At the HSE06 level, Ca3MgCdO5 (#8) shows a computed energy gap of 4.0 eV. According to HSE06, ZnAl2SiN4 (Cm) has a computed energy gap of 5.1 eV. According to HSE06+D3, Al2GeTe (#122) has a computed energy gap of 1.6 eV. At the HSE06 level, Mn11GaGe11BO36 (P1) shows a computed energy gap of 2.6 eV. At the HSE06 level, Be3BN3 (#160) shows a computed energy gap of 5.8 eV. According to HSE06, CsCuSe2 (#63) has a computed energy gap of 1.2 eV. According to HSE06, Li4Cd2As2S (#164) has a computed energy gap of 1.6 eV. At the HSEsol level, ZnGa2P4H4 (#82) shows a computed energy gap of 2.8 eV.